Computed values

Task: estimate the revTPSS result for orthorhombic Zr2TaCo2 (space group Immm).
Answer: E_form -0.2 eV per atom

Task: estimate the r²SCAN+rVV10 result for SmScO3 (space group Pnma).
Answer: E_form -3.9 eV per atom

Task: estimate the r²SCAN+rVV10 result for tetragonal MnGaGe (space group P4/nmm).
Answer: E_form -0.1 eV per atom

Task: estimate the DFT-r2SCAN result for triclinic Ba8BiRh7F40 (space group P-1).
Answer: E_form -2.9 eV per atom

Q: What does DFT-r2SCAN give for orthorhombic Nb5B6 (space group Cmmm)?
A: The E_form is -0.8 eV per atom.

Task: estimate the DFT-r2SCAN result for tetragonal CaScIn6 (space group P4/mmm).
Answer: E_form -0.4 eV per atom

Task: estimate the DFT-r2SCAN result for wurtz-stannite copper zinc silicon sulfide.
Answer: E_form -0.7 eV per atom

Task: estimate the r²SCAN+U result for triclinic Fe13Ti7O30 (space group P1).
Answer: E_form -2.3 eV per atom